Computed values

With scalar-relativistic r2SCAN, we obtain for an isolated pair of neutral Cl and Bi atoms (lowest electronic state found) an ε$_{HOMO}$(R = 0.3 Å) of -4.08 eV, an ε$_{HOMO}$(R = 0.35 Å) of -3.59 eV, an ε$_{HOMO}$(R = 0.4 Å) of -3.33 eV, an ε$_{HOMO}$(R = 0.45 Å) of -2.08 eV, an ε$_{HOMO}$(R = 0.5 Å) of -2.94 eV and an ε$_{HOMO}$(R = 0.6 Å) of -3.12 eV. With LC-ωPBE-D3(BJ)/SMD//B3LYP-D4, we obtain for the cleavage of the Si–Ge bond by HF in water for the SiH$_2$(GeH$_3$)-GeH$_3$ cluster model of SiGe (3 added explicit waters, c(etchant) = 1 mol/L, along the associative path) (remark: this method missed its lab check) a Gibbs free energy of the reactant complex relative to the separated reactants at 25 °C of 25.9 kJ/mol, a G(first intermediate, adduct) − G(separated reactants) at 25 °C of 83.1 kJ/mol, a Gibbs free energy change ΔG on going from the separated reactants to the second TS (Si–Ge scission) at 25 °C of 104.0 kJ/mol, a relative free energy of the bond-cleaved second intermediate bearing a new group on its center (25 °C, sum of isolated reactants set to zero) of 103.6 kJ/mol and a ΔG of the product complex vs. separated reactants (25 °C) of -28.5 kJ/mol. With r2SCAN-D4/SMD//B3LYP-D4, we obtain for the aqueous cleavage of the Si-C bond of Si(OH)3-CH2OH (a cluster model of a low-k film, as made or after a plasma) by HF2⁻ (3 added explicit waters, c(etchant) = 1 mol/L, along the associative path) (remark: this method missed its lab check; the change with temperature is unreliable; B3LYP-D4 and ωB97M-V disagree, so the saddle may be misplaced) a common logarithm of the transition-state theory (TST) rate per bond per second in 1 molar etchant at 80 °C of -6.6. With ωB97X-D3(BJ), we obtain for gaseous Rh(MeCp)(CO)⁻ (doublet, anion of: carbonyl(methylcyclopentadienyl)rhodium) a zero-point energy E$_{ZP}$ of 3.205 eV. With transition-state theory on rev-vdW-DF2//r2SCAN+rVV10 (no better than guessing on published processes), we obtain for the initial uptake of MoO2Cl2 after the inhibitor dichlorodimethylsilane (100 Pa; a layer with a one-molecule gap in each cell wherever it stays) on pristine W(110) compared with an amorphous Si$_3$N$_4$ surface carrying 4.3 NH$_2$ and 4.3 NH groups per nm² (precursor gas at 10 Pa) (remark: this method missed its lab check on sticking probabilities; first steps on ideal surfaces, not a film's selectivity; one patch of a glass that a learned potential made; the slab has a lower form; this approach missed its lab check on selectivity; uptake on Si3N4 is rough; uptake on W(110) may be too high) a base-10 logarithm of the uptake rate on W(110) relative to Si$_3$N$_4$ at 250 °C of 4.4, a base-10 logarithm of the uptake rate on W(110) relative to Si$_3$N$_4$ at 400 °C of 3.9 and a base-10 logarithm of the uptake rate on W(110) relative to Si$_3$N$_4$ at 550 °C of 3.7. With optB86b-vdW on r2SCAN geometries, we obtain for dissolved Ti in nickel monosilicide (NiSi) (Pnma, #62) (rich limits from the elemental reference phases or the onset of spontaneous vacancy formation, neglecting secondary compound phases) (remark: not checked against measurements) an equilibrium activation energy for diffusion by the interstitial mechanism, relative to its most stable site (Ni-rich limit) of 4.45 eV and an equilibrium activation energy for diffusion by the interstitial mechanism, relative to its most stable site (Si-rich limit) of 3.76 eV. Calculations on the gas-phase dissociative electron attachment e⁻ + Ni(CO)2(PF3) → Ni(CO)2⁻ + PF3 with ωB97M-V//ωB97X-D3(BJ) (remark: not checked against measurements; the double hybrid and the other functionals disagree) yield a thermodynamic threshold energy at 0 K of 0.78 eV. With scalar-relativistic r2SCAN, we obtain for the Ta + Os system (two neutral atoms in free space) (for the lowest state found, signed by the polarity of the osmium end) a net electric dipole at a pair distance of 1 Å of -1.63 D, a net electric dipole at a pair distance of 1.1 Å of -1.73 D, a net electric dipole at a pair distance of 1.2 Å of -1.38 D, a net electric dipole at a pair distance of 1.3 Å of -1.21 D, a net electric dipole at a pair distance of 1.4 Å of -1.02 D and a net electric dipole at a pair distance of 1.5 Å of -0.94 D. With ωB97X-D3(BJ), we obtain for the reactant complex for MoF$_6$ + Si(NH$_2$)(OSiH$_3$)$_3$ → Mo(NHSi(OSiH$_3$)$_3$)F$_5$ + HF in the gas phase (singlet; second reactant: a molecular model of an amino group on oxide; surface modeled: silicon oxynitride) a molybdenum–fluorine distance for the bond that the reaction cleaves of 1.86 Å, a Mo–F Mayer BO (bond cleaved in the reaction) of 0.96, a hydrogen–nitrogen distance for the bond that the reaction cleaves of 1.02 Å, a H–N Mayer BO (bond cleaved in the reaction) of 0.91, a molybdenum–nitrogen distance for the bond that the reaction forms of 2.25 Å and a Mayer bond order for the molybdenum–nitrogen bond established in the course of the reaction of 0.62. Calculations on Pca2_1 Hf$_{0.5}$Zr$_{0.5}$O$_2$:(La,Ga) with 6.25% La and 6.25% Ga on the cation sublattice and 3.12% charge-compensating V_O on the O sublattice (no applied stress, random alloy modelled by one Hf$_{14}$Zr$_{14}$La$_2$Ga$_2$O$_{62}$ SQS, single-domain, axis convention: 1 the longest axis, 3 parallel to P on the fluorite-referenced branch) with r2SCAN+rVV10 (remark: not checked against measurements) yield a piezoelectric tensor component e$_{33}$ of -1.38 C/m2, a piezoelectric tensor component e$_{31}$ of -1.11 C/m2, a piezoelectric tensor component e$_{32}$ of -1.46 C/m2, a piezoelectric tensor component e$_{15}$ of -0.14 C/m2 and a piezoelectric tensor component e$_{24}$ of 0.44 C/m2. Calculations on an O atom (bonded to 1 Ga and 3 Zn; 3.38 Å from the defect) at an O vacancy (charge 0; the missing O was bonded to 1 In, 1 Ga and 2 Zn; nearest metals Ga at 1.4 Å, Zn at 1.4 Å, In at 2.5 Å, Zn at 2.7 Å and Zn at 3.4 Å) in a-In–Ga–Zn–O with cation ratio In:Ga:Zn = 1:3:2 with LAK on r2SCAN geometries (remark: such values missed their lab check; a learned potential made the glass) yield a C_Q(¹⁷O) of 3.01 MHz. Calculations on the Co + Tl system (two neutral atoms in free space) (vs. E$_{cm}$, classical scattering on the repulsive part of V(r), lowest state found) with scalar-relativistic ωB97M-V (remark: not checked against measurements) yield a cross section for momentum transfer at an energy of 100 eV of 4.73 Å², a cross section for momentum transfer at an energy of 300 eV of 2.97 Å², a cross section for momentum transfer at an energy of 1000 eV of 1.66 Å² and a cross section for momentum transfer at an energy of 3000 eV of 0.922 Å². Calculations on Pca21-phase HfO$_2$ in which Zr fills adjacent cation planes normal to b in turn, on 75% of the cation sites (fully relaxed Zr$_{24}$Hf$_8$O$_{64}$ supercell) with DFT-LDA (remark: not checked against measurements) yield a Hill-averaged bulk modulus of 229 GPa and a Hill-averaged shear modulus of 113 GPa. Calculations on HfO$_2$:Be (Pca2₁, 6.25% cation-site substitution, 3.12% of O sites vacant for charge balance) (stress-free, single Hf$_{30}$Be$_2$O$_{62}$ special quasirandom structure, collective polarization reversal through the Pbcm intermediate with oxygen crossing the cation planes) with HSE06 on r2SCAN+rVV10 geometries yield a theoretical band gap (at the transition state) of 5.2 eV. With DFT-LDA, we obtain for the polar Pca2₁ phase of Hf$_{0.25}$Zr$_{0.75}$O$_2$ with 3.12 cat.% Ce (fully relaxed, one Zr$_{24}$Hf$_7$CeO$_{64}$ SQS, uniform switching through the tetragonal P4_2/nmc structure) (remark: the same calculation in r2SCAN+rVV10 missed its lab check; real films switch at far lower fields) a theoretical intrinsic coercivity from the steepest slope of the polarization-reversal path, forward of 11.1 MV/cm and an intrinsic coercive field from max. dE/dP along the path, backward switching of 11.3 MV/cm. Calculations on Pca21-phase HfO$_2$ in which Zr fills adjacent cation planes normal to b in turn, on 50% of the cation sites (Hf$_{16}$Zr$_{16}$O$_{64}$ cell relaxed to zero stress, P reversal in 32 f.u., lowest-energy path obtained with no constraints imposed) with DFT (r2SCAN) (remark: not checked against measurements) yield a polarisation switching barrier of 63.5 meV per formula unit.